DFT results

formula  system  theory  remark  initial-state O 1s core-level shift (CLS) from the mean O binding energy in the defect-free film [eV]  defect-induced initial-state shift in the O 1s binding energy of the same atom [eV]
amorphous InGaZnO4 (cooled at 270 K/ps)  O atom (bonded to 1 Ga and 3 Zn; 2.69 Å from the defect) at interstitial H (charge +1; as a hydroxyl; nearest metals Ga at 2.3 Å, Zn at 2.5 Å, Zn at 2.7 Å, In at 2.8 Å and In at 3.5 Å)  r2SCAN  not checked against measurements; a learned potential made the glass; includes a lasting rearrangement of the glass; without the cell's charged background, about 0.2 eV higher per unit of positive charge; with the core hole its sign may differ  -0.31  -0.02